First-principles data

As measured, Ce2O3 (P-3m1) has a band gap of 2.4 eV.
Q: What does r²SCAN+U give for Ce2O3 (space group Ia-3)?
A: The calculated direct gap Eg^dir is 0.79 eV.

Task: estimate the HSE06 result for double perovskite La2MgRhO6.
Answer: calculated direct gap Eg^dir 1.56 eV

Task: estimate the HSE06 result for Ga9 O2 S13 Tl3 (space group P-6).
Answer: calculated direct gap Eg^dir 3.02 eV, calculated band gap in the presence of spin-orbit coupling 2.82 eV and calculated minimum direct band gap with spin-orbit coupling 2.82 eV

Task: estimate the HSE06 result for Ag1 F6 Fr2 K1 (space group Fm-3m).
Answer: calculated direct gap Eg^dir 3.08 eV and calculated band gap in the presence of spin-orbit coupling 3.06 eV

Q: What does HSE06 give for Cl7 Np2 Rb1 (space group Cmmm)?
A: The calculated direct gap Eg^dir is 3.55 eV.

Q: What does HSE06 give for Bi1 Rb2 Tl1 (space group P21/m)?
A: The calculated direct gap Eg^dir is 0.63 eV, the calculated band gap in the presence of spin-orbit coupling is 0.24 eV and the calculated minimum direct band gap with spin-orbit coupling is 0.24 eV.

Q: What does HSE06 give for Li2InGaO4 (space group P2/m)?
A: The calculated direct gap Eg^dir is 4.55 eV and the calculated band gap in the presence of spin-orbit coupling is 4.55 eV.

Task: estimate the r2SCAN result for F6 Mg1 Se1 (space group P21/c).
Answer: calculated direct gap Eg^dir 5.02 eV

Task: estimate the r2SCAN result for Ge1 K2 O3 (space group Cmc21).
Answer: calculated direct gap Eg^dir 3.90 eV

Q: What does r²SCAN+rVV10 give for Al1 Fr1 P2 S7 (space group C2)?
A: The calculated direct gap Eg^dir is 2.97 eV, the calculated band gap in the presence of spin-orbit coupling is 2.93 eV and the calculated minimum direct band gap with spin-orbit coupling is 2.96 eV.

Q: What does r²SCAN+U give for Mn2 Nb1 O24 P6 Ti3 (space group R3)?
A: The calculated direct gap Eg^dir is 0.66 eV.

Task: estimate the GW (G0W0 from r²SCAN) result for Bi2TeS2 (space group R3m).
Answer: calculated direct gap Eg^dir 1.17 eV, renormalisation factor Z at the valence-band maximum 0.76 and Z_CBM 0.79